Calculated properties

We ran r²SCAN on the yttrium scandium zinc carbide Y4Sc2Zn3C3 (space group #15) and found that its principal EFG component Vzz at the Sc site is 1.13 ×10²¹ V/m², its EFG asymmetry parameter η at the Sc site is 0.40, its absolute value of eQV_zz/h at the scandium nucleus is 6.03 MHz and its highest zero-field quadrupole resonance frequency of the Sc nuclei is 1.27 MHz.

We ran r²SCAN+U on CoPtTeO6 (space group #102) and found that its principal EFG component Vzz at the Co site is -11.4 ×10²¹ V/m², its EFG asymmetry parameter η at the Co site is 0.13, its absolute value of eQV_zz/h at the cobalt nucleus is 116 MHz, its highest zero-field quadrupole resonance frequency of the Co nuclei is 24.8 MHz, its principal EFG component Vzz at the Te site is 2.27 ×10²¹ V/m² and its EFG asymmetry parameter η at the Te site is 0.63.

We ran r²SCAN on MgNiSi (space group Pnma) and found that its principal EFG component Vzz at the Mg site is -0.91 ×10²¹ V/m², its EFG asymmetry parameter η at the Mg site is 0.57, its absolute value of eQV_zz/h at the magnesium nucleus is 4.38 MHz, its highest zero-field quadrupole resonance frequency of the Mg nuclei is 1.24 MHz, its principal EFG component Vzz at the Ni site is 2.91 ×10²¹ V/m² and its EFG asymmetry parameter η at the Ni site is 0.79.

We ran r²SCAN+rVV10 on La2GeS (space group #166) and found that its principal EFG component Vzz at the La site is 1.26 ×10²¹ V/m², its EFG asymmetry parameter η at the La site is 0.00, its absolute value of eQV_zz/h at the lanthanum nucleus is 6.28 MHz, its highest zero-field quadrupole resonance frequency of the La nuclei is 1.35 MHz, its principal EFG component Vzz at the Ge site is -0.22 ×10²¹ V/m² and its EFG asymmetry parameter η at the Ge site is 0.00.

We ran r²SCAN+rVV10 on C18H12N2O (space group #7) and found that its principal EFG component Vzz at the O site is -14.6 ×10²¹ V/m², its EFG asymmetry parameter η at the O site is 0.31, its absolute value of eQV_zz/h at the oxygen nucleus is 9.05 MHz and its highest zero-field quadrupole resonance frequency of the O nuclei is 2.67 MHz.

We ran r²SCAN on the scandium rhodium boride ScRh3B4 (space group #176) and found that its principal EFG component Vzz at the Sc site is -0.44 ×10²¹ V/m², its EFG asymmetry parameter η at the Sc site is 0.00, its absolute value of eQV_zz/h at the scandium nucleus is 2.36 MHz, its highest zero-field quadrupole resonance frequency of the Sc nuclei is 0.505 MHz, its principal EFG component Vzz at the Rh site is 4.97 ×10²¹ V/m² and its EFG asymmetry parameter η at the Rh site is 0.51.

We ran r²SCAN on NiAs-type FeSb (space group P63/mmc) and found that its principal EFG component Vzz at the Fe site is -3.15 ×10²¹ V/m², its EFG asymmetry parameter η at the Fe site is 0.17, its principal EFG component Vzz at the Sb site is 10.3 ×10²¹ V/m², its EFG asymmetry parameter η at the Sb site is 0.54, its absolute value of eQV_zz/h at the antimony nucleus is 135 MHz and its highest zero-field quadrupole resonance frequency of the Sb nuclei is 38.5 MHz.

We ran r²SCAN+U on Cu2ZnB2O6 (space group #14) and found that its principal EFG component Vzz at the Zn site is -4.00 ×10²¹ V/m², its EFG asymmetry parameter η at the Zn site is 0.64, its absolute value of eQV_zz/h at the zinc nucleus is 11.8 MHz and its highest zero-field quadrupole resonance frequency of the Zn nuclei is 3.31 MHz.

When intermetallic MgAgGa4 (space group #216) is calculated with r²SCAN, the principal EFG component Vzz at the Mg site is 0.00 ×10²¹ V/m², the principal EFG component Vzz at the Ag site is 0.00 ×10²¹ V/m², the principal EFG component Vzz at the Ga site is -1.13 ×10²¹ V/m², the EFG asymmetry parameter η at the Ga site is 0.00, the absolute value of eQV_zz/h at the gallium nucleus is 4.67 MHz and the highest zero-field quadrupole resonance frequency of the Ga nuclei is 2.33 MHz.

When NH4C2HO4 (space group #14) is calculated with r²SCAN+rVV10, the principal EFG component Vzz at the N site is -0.47 ×10²¹ V/m², the EFG asymmetry parameter η at the N site is 0.89, the absolute value of eQV_zz/h at the nitrogen nucleus is 0.233 MHz and the highest zero-field quadrupole resonance frequency of the N nuclei is 0.227 MHz.

We ran r²SCAN on the yttrium scandium copper silicide Y2ScCu4Si4 (space group #71) and found that its principal EFG component Vzz at the Y site is 3.24 ×10²¹ V/m², its EFG asymmetry parameter η at the Y site is 0.15, its principal EFG component Vzz at the Sc site is 1.74 ×10²¹ V/m², its EFG asymmetry parameter η at the Sc site is 0.66, its absolute value of eQV_zz/h at the scandium nucleus is 9.24 MHz and its highest zero-field quadrupole resonance frequency of the Sc nuclei is 1.89 MHz.

We ran r²SCAN on intermetallic V8Mn (space group #139) and found that its principal EFG component Vzz at the Mn site is 1.79 ×10²¹ V/m², its EFG asymmetry parameter η at the Mn site is 0.00, its absolute value of eQV_zz/h at the manganese nucleus is 14.3 MHz and its highest zero-field quadrupole resonance frequency of the Mn nuclei is 4.29 MHz.

We ran r²SCAN on the hafnium antimonide Hf2Sb (space group #139) and found that its principal EFG component Vzz at the Hf site is -6.98 ×10²¹ V/m², its EFG asymmetry parameter η at the Hf site is 0.00, its absolute value of eQV_zz/h at the hafnium nucleus is 569 MHz, its highest zero-field quadrupole resonance frequency of the Hf nuclei is 122 MHz, its principal EFG component Vzz at the Sb site is 11.0 ×10²¹ V/m² and its EFG asymmetry parameter η at the Sb site is 0.00.

When the lanthanum palladium copper phosphide LaPdCuP2 (space group #119) is calculated with r²SCAN, the principal EFG component Vzz at the La site is 0.04 ×10²¹ V/m², the EFG asymmetry parameter η at the La site is 0.00, the absolute value of eQV_zz/h at the lanthanum nucleus is 0.214 MHz, the highest zero-field quadrupole resonance frequency of the La nuclei is 0.046 MHz, the principal EFG component Vzz at the Cu site is 0.32 ×10²¹ V/m² and the EFG asymmetry parameter η at the Cu site is 0.00.

When the copper scandium telluride Cu4ScTe4 (space group #121) is calculated with r²SCAN, the principal EFG component Vzz at the Sc site is -0.60 ×10²¹ V/m², the EFG asymmetry parameter η at the Sc site is 0.00, the absolute value of eQV_zz/h at the scandium nucleus is 3.18 MHz, the highest zero-field quadrupole resonance frequency of the Sc nuclei is 0.682 MHz, the principal EFG component Vzz at the Te site is -7.50 ×10²¹ V/m² and the EFG asymmetry parameter η at the Te site is 0.02.

When Pd2SbTe (space group P-6m2) is calculated with r²SCAN, the principal EFG component Vzz at the Pd site is -3.46 ×10²¹ V/m², the EFG asymmetry parameter η at the Pd site is 0.00, the absolute value of eQV_zz/h at the palladium nucleus is 55.2 MHz, the highest zero-field quadrupole resonance frequency of the Pd nuclei is 16.6 MHz, the principal EFG component Vzz at the Sb site is 10.3 ×10²¹ V/m² and the EFG asymmetry parameter η at the Sb site is 0.00.

We ran r²SCAN on the barium tantalum nitride BaTa2N4 (space group #9) and found that its principal EFG component Vzz at the Ba site is -12.3 ×10²¹ V/m², its EFG asymmetry parameter η at the Ba site is 0.64, its absolute value of eQV_zz/h at the barium nucleus is 70.0 MHz and its highest zero-field quadrupole resonance frequency of the Ba nuclei is 37.3 MHz.

When the calcium silver fluoride Ca3Ag5F12 (space group #189) is calculated with r²SCAN, the principal EFG component Vzz at the Ca site is 3.71 ×10²¹ V/m², the EFG asymmetry parameter η at the Ca site is 0.11, the absolute value of eQV_zz/h at the calcium nucleus is 3.66 MHz and the highest zero-field quadrupole resonance frequency of the Ca nuclei is 0.783 MHz.

When intermetallic V5Cr4Ga (space group #123) is calculated with r²SCAN, the principal EFG component Vzz at the Ga site is -4.01 ×10²¹ V/m², the EFG asymmetry parameter η at the Ga site is 0.00, the absolute value of eQV_zz/h at the gallium nucleus is 16.6 MHz and the highest zero-field quadrupole resonance frequency of the Ga nuclei is 8.30 MHz.

We ran r²SCAN on intermetallic SrCaLa2Co (space group #123) and found that its principal EFG component Vzz at the Co site is -8.60 ×10²¹ V/m², its EFG asymmetry parameter η at the Co site is 0.00, its absolute value of eQV_zz/h at the cobalt nucleus is 87.4 MHz and its highest zero-field quadrupole resonance frequency of the Co nuclei is 18.7 MHz.

When the niobium iron phosphide Nb4FeP (space group #124) is calculated with r²SCAN, the principal EFG component Vzz at the Nb site is 3.68 ×10²¹ V/m², the EFG asymmetry parameter η at the Nb site is 0.79, the absolute value of eQV_zz/h at the niobium nucleus is 28.5 MHz, the highest zero-field quadrupole resonance frequency of the Nb nuclei is 4.50 MHz, the principal EFG component Vzz at the Fe site is 0.47 ×10²¹ V/m² and the EFG asymmetry parameter η at the Fe site is 0.00.

We ran r²SCAN on KLaSiO4 (space group Pnma) and found that its principal EFG component Vzz at the K site is 1.53 ×10²¹ V/m², its EFG asymmetry parameter η at the K site is 0.28, its absolute value of eQV_zz/h at the potassium nucleus is 2.24 MHz, its highest zero-field quadrupole resonance frequency of the K nuclei is 1.13 MHz, its principal EFG component Vzz at the La site is 16.0 ×10²¹ V/m² and its EFG asymmetry parameter η at the La site is 0.79.

We ran r²SCAN on intermetallic Sr5LaMg6 (space group #71) and found that its principal EFG component Vzz at the La site is -1.31 ×10²¹ V/m², its EFG asymmetry parameter η at the La site is 0.85, its absolute value of eQV_zz/h at the lanthanum nucleus is 6.54 MHz and its highest zero-field quadrupole resonance frequency of the La nuclei is 1.29 MHz.

We ran r²SCAN+rVV10 on the thallium manganese hafnium telluride Tl3Mn2HfTe6 (space group #12) and found that its principal EFG component Vzz at the Mn site is -0.22 ×10²¹ V/m², its EFG asymmetry parameter η at the Mn site is 0.31, its absolute value of eQV_zz/h at the manganese nucleus is 1.77 MHz, its highest zero-field quadrupole resonance frequency of the Mn nuclei is 0.522 MHz, its principal EFG component Vzz at the Hf site is 1.08 ×10²¹ V/m² and its EFG asymmetry parameter η at the Hf site is 0.10.

When the lithium ruthenium fluoride LiRuF5 (space group #15) is calculated with r²SCAN, the principal EFG component Vzz at the Li site is 0.041 ×10²¹ V/m², the EFG asymmetry parameter η at the Li site is 0.81, the absolute value of eQV_zz/h at the lithium nucleus is 0.040 MHz, the highest zero-field quadrupole resonance frequency of the Li nuclei is 0.022 MHz, the principal EFG component Vzz at the Ru site is -16.1 ×10²¹ V/m² and the EFG asymmetry parameter η at the Ru site is 0.79.

When the thallium actinium uranium telluride Tl3AcU2Te6 (space group #12) is calculated with r²SCAN+rVV10, the principal EFG component Vzz at the Ac site is 5.34 ×10²¹ V/m² and the EFG asymmetry parameter η at the Ac site is 0.33.

We ran r²SCAN+rVV10 on Pb(NH3)2F2 (space group #12) and found that its principal EFG component Vzz at the Pb site is 15.9 ×10²¹ V/m², its EFG asymmetry parameter η at the Pb site is 0.98, its principal EFG component Vzz at the N site is -6.52 ×10²¹ V/m², its EFG asymmetry parameter η at the N site is 0.20, its absolute value of eQV_zz/h at the nitrogen nucleus is 3.22 MHz and its highest zero-field quadrupole resonance frequency of the N nuclei is 2.58 MHz.

We ran r²SCAN+rVV10 on UOIBr (space group #7) and found that its principal EFG component Vzz at the O site is -2.34 ×10²¹ V/m², its EFG asymmetry parameter η at the O site is 0.85, its absolute value of eQV_zz/h at the oxygen nucleus is 1.45 MHz, its highest zero-field quadrupole resonance frequency of the O nuclei is 0.394 MHz, its principal EFG component Vzz at the I site is 14.4 ×10²¹ V/m² and its EFG asymmetry parameter η at the I site is 0.25.

We ran r²SCAN on intermetallic Sc4Pd2AgAu (space group #166) and found that its principal EFG component Vzz at the Pd site is 0.05 ×10²¹ V/m², its EFG asymmetry parameter η at the Pd site is 0.00, its absolute value of eQV_zz/h at the palladium nucleus is 0.801 MHz, its highest zero-field quadrupole resonance frequency of the Pd nuclei is 0.240 MHz, its principal EFG component Vzz at the Ag site is -1.12 ×10²¹ V/m² and its EFG asymmetry parameter η at the Ag site is 0.00.

When the lanthanum nickel antimonide La2Ni9Sb (space group #65) is calculated with r²SCAN, the principal EFG component Vzz at the La site is 8.08 ×10²¹ V/m², the EFG asymmetry parameter η at the La site is 0.11, the absolute value of eQV_zz/h at the lanthanum nucleus is 40.2 MHz, the highest zero-field quadrupole resonance frequency of the La nuclei is 8.61 MHz, the principal EFG component Vzz at the Sb site is -5.18 ×10²¹ V/m² and the EFG asymmetry parameter η at the Sb site is 0.88.

We ran r²SCAN on MgRhAsO6 (space group #163) and found that its principal EFG component Vzz at the Mg site is -0.23 ×10²¹ V/m², its EFG asymmetry parameter η at the Mg site is 0.00, its absolute value of eQV_zz/h at the magnesium nucleus is 1.09 MHz, its highest zero-field quadrupole resonance frequency of the Mg nuclei is 0.327 MHz, its principal EFG component Vzz at the Rh site is 1.69 ×10²¹ V/m² and its EFG asymmetry parameter η at the Rh site is 0.00.

We ran r²SCAN on disilver chromate (space group #121) and found that its principal EFG component Vzz at the O site is -3.64 ×10²¹ V/m², its EFG asymmetry parameter η at the O site is 0.45, its absolute value of eQV_zz/h at the oxygen nucleus is 2.25 MHz and its highest zero-field quadrupole resonance frequency of the O nuclei is 0.652 MHz.